## Sn4GeSi7 (P3m1, no. 156)
optPBE-vdW results
remark: doubtful: it includes the strain energy of another functional's geometry
E_form: 0.2 eV/atom

## MgCdCu2O4 (Cmmm, no. 65)
r2SCAN results
volume per atom: 10 Å3/atom